Computed values

r2SCAN+D3(BJ) run on C24H28N2O4 in C2/c, at a pressure of 1 GPa finished: directionally averaged hole effective mass (harmonic mean) = 3.377 m₀